First-principles data

We ran r2SCAN+D3(BJ) on Bi2O2Se in #139 (+1% strain applied along the [100] axis) and found that its strain energy Es is 0.729 meV/atom and its uniaxial stress (tension positive) is 1.287 GPa.

When ScTiCu2 in #51 is calculated with DFT-r2SCAN, the average DOS within approximately ±0.2 eV of the Fermi level is 0.730 states/eV per atom, the spin polarization near the Fermi level is 22.21 % and the maximum spin magnetic moment on a single atom is 0.346 μB.

When Sr2Si2As3P in #5 is calculated with DFT-HSE06, the E_form is -0.7 eV atom⁻¹.

When Ta2VMo in #225 is calculated with BEEF-vdW, the average DOS within approximately ±0.2 eV of the Fermi level is 1.336 states/eV per atom, the mean Fermi velocity ⟨vF⟩ is 4.704 10⁵ m/s, the Hill shear modulus is 64.02 GPa, the Hill-averaged Young's modulus is 174.1 GPa, the elastic stiffness c11 is 309.1 GPa and the elastic stiffness c12 is 155.3 GPa.